Computed values

crystal & method & remark & Mo-N distance in the transition state (breaking bond) [Å] & magnitude of the transition state's imaginary frequency (rigid slab) [cm-1] & net Bader charge on the adsorbate in the transition state [e] & zero-point correction to the forward barrier [eV] \\
\hline
dissociation of adsorbed MoNF into adsorbed MoF and N on Mo/N-terminated β-Mo$_{2}$N(001) & rev-vdW-DF2 & the surface itself rearranges & 2.58 & 171 & -0.85 & -0.04 \\